First-principles data

Task: estimate the DFT (PBEsol) result for randomly distributed substitutional F on Mo sites in Mo (molybdenum) (Im-3m) (12.0 per 100 lattice sites) (remark: the lattice partly rebuilt itself on relaxing).
Answer: minimum F–F nearest-neighbor distance 2.18 angstrom, shortest F–Mo distance 2.04 angstrom and minimum Mo–Mo nearest-neighbor distance 2.46 angstrom